Computed values

Crystal	Space group	Functional	Remark	Result
Ba2RuZn3As4	C2/m	r²SCAN	-	maximum local magnetic moment 0.87 μB; Js 0.00 T; magnitude of the spin polarization at the Fermi level 0.0 %; E(lowest non-FM order) − E(FM) -9 meV per magnetic atom
MnFeO3	P1	r²SCAN	-	maximum local magnetic moment 3.73 μB; Js 0.35 T; magnitude of the spin polarization at the Fermi level 100 %; E(lowest non-FM order) − E(FM) -208 meV per magnetic atom
GdCl2 (gadolinium dichloride)	R3m	r2SCAN+D4	the magnetic order is undecided	maximum local magnetic moment 7.30 μB; Js 1.17 T; E(lowest non-FM order) − E(FM) 0.0 meV per magnetic atom
PbVF6	Fm-3m	r2SCAN+U	the magnetic order is undecided	maximum local magnetic moment 0.79 μB; Js 0.07 T; E(lowest non-FM order) − E(FM) 0.0 meV per magnetic atom